Compound & Space group & Theory & Density [g/cm³] & Energy above competing phases [meV/atom] & States at Fermi level [per eV per atom] \\
\hline
orthorhombic Sm$_2$GaTe & #63 & r²SCAN & 7.36 & 12 & 0.51 \\